DFT results

S migration along the fcc Cu Σ11 (332)[1-10] symmetric tilt GB | DFT-PBEsol (remark: the same calculation in r2SCAN missed its lab check) | segregation energy from the energetically most favorable site in bulk copper (negative if exothermic) -0.63 eV